Task: estimate the GGA-PBEsol result for La2Cu2GeSn (P-6m2).
Answer: cell length a 4.410 angstrom, cell parameter along the c axis 8.085 angstrom, D_calc 7.272 g cm⁻³ and avg. NN distance rNN 2.763 angstrom

Q: What does r²SCAN give for NiCu2 (Cmcm) (on the lattice of TiCu2) (remark: doubtful: the average over energy may be far from the value at the Fermi level itself, and can even change the other way)?
A: The average DOS within approximately ±0.4 eV of the Fermi level is 0.957 states/eV per atom.